DFT results

InPtLu (P-62m) was studied in DFT-PBE, where its ΔHf equals -0.9 eV per atom.

Within DFT-PBEsol, the (100) face of ordered Sc0.6Al0.4N (C2/m) (4.4 Å thick) is found to have a work function of 3.4 eV.

MoTiN (I41md) was studied in DFT-PBEsol, where its average volume per atom equals 12 Å^3/atom.

The (100) face of NiMgF4 (Cmmm) (6.6 Å thick) was studied in DFT-PBEsol, where its total magnetic moment per atom equals 0.3 Bohr magnetons per atom.

A neutral missing silicon atom (site 1 of 5) in CSi5 (P3m1) (24-atom supercell, Si-rich conditions) was studied in PET-OMAD-S (machine-learned potential), where its formation enthalpy equals 2.1 eV.

Within DFT-r2SCAN, InY2N3 (Pmmm) (remark: doubtful: it includes the strain energy of another functional's geometry) is found to have a ΔHf of -1.3 eV per atom.

Within DFT-PBEsol, Sr2N (R-3m) is found to have a DOS near EF (about ±0.4 eV) of 0.335 states/eV per atom.

A neutral missing lithium atom (2-fold site) in LiH2OBr (Cmcm) (vs. pure elements, 40 atoms/cell) was studied in DFT-PBEsol, where its formation enthalpy equals 4.7 eV.

Within DFT (LDA), ordered SnS1.25Se0.75 (Pm) (remark: doubtful) is found to have a conduction-band effective mass of 0.45 mₑ.

Within DFT-PBE, FeB-type NiY (remark: doubtful: it includes the strain energy of another functional's geometry) is found to have a ΔHf of -0.4 eV per atom.

The (11-20) face of ordered Si0.5Ge0.25Sn0.25 (P3m1) (6.1 Å slab, dangling bonds saturated with H) was studied in DFT-PBE, where its electron affinity (EA) equals 2.9 eV.

The (010) face of ordered PtSe0.5Te1.5 (Cm) (6.0 Å thick) was studied in DFT-r2SCAN, where its DOS near EF (about ±0.2 eV) equals 0.425 states/eV per atom.

Within revTPSS, W2TaC3 (P-6m2) is found to have a DOS near EF (about ±0.4 eV) of 0.367 states/eV per atom.

Within DFT-PBEsol, the (11-20) face of AlGaInP3 (P3m1) (4.0 Å thick) is found to have an electron affinity (EA) of 3.8 eV.

Within HSE06@PBE, ordered Sn0.5Si0.5O2 (P-421m) is found to have a calculated band gap Eg of 3.6 eV.

Within rSCAN, the (110) surface of NiCu5 (P4/mmm) (5.3 Å film) is found to have a work function of 4.8 eV.

Within DFT-r2SCAN, the (001) face of Zr2N (P42/mnm) (6.5 Å thick) is found to have a DOS near EF (about ±0.2 eV) of 0.801 states/eV per atom.

Within DFT-PBE, P substituting for As in FeAs2 (Pnnm) (25% P) is found to have a lattice parameter along the a axis of 5.230 angstrom, a b of 5.916 angstrom, a cell length c of 2.853 angstrom, an average distance from the dopant site to its 4 nearest neighbors of 2.313 angstrom and a ΔV/V (per-atom volumes) of -4.272 %.

Within DFT-r2SCAN, a neutral missing tin atom (next to 1 Ge and 3 Sn) in ordered Sn0.25Ge0.75 (P1) (24-atom supercell, Sn-rich conditions) is found to have a formation enthalpy of 1.1 eV.

Within DFT-HSE06, a substitutional zinc impurity at the gallium site in GaScYN3 (P3m1) (1 of 4 replaced) is found to have a calculated maximum gap around the Fermi energy of 1.802 eV and a calculated HOMO-LUMO energy gap ΔEHL of 0.000 eV.

Within DFT-PBEsol, a neutral missing hafnium atom (site 1 of 2) in ordered Hf0.75Zr0.25O2 (Amm2) (simulation box of 24 atoms) is found to have a calculated maximum gap around the Fermi energy of 3.191 eV and a calculated HOMO-LUMO energy gap ΔEHL of 0.099 eV.

Within DFT-PBE, RuHfCaSrO6 (I-4) is found to have a total magnetic moment per atom of 0.2 Bohr magnetons per atom.

A substitutional iron impurity at the tin site (next to 5 S and 1 Se) in ordered SnS1.5Se0.5 (Ima2) (1 of 8 replaced) was studied in SevenNet-l3i5 (machine-learned potential), where its energy of substitution equals 0.5 eV.

Fe substituting for Si (site 2 of 2) in GeSi3O8 (Immm) (1 in 9) was studied in DFT-PBE, where its lattice parameter along the a axis equals 5.525 angstrom, its b equals 6.065 angstrom, its cell length c equals 6.121 angstrom, its average distance from the dopant site to its 6 nearest neighbors equals 1.876 angstrom and its ΔV/V (per-atom volumes) equals 1.022 %.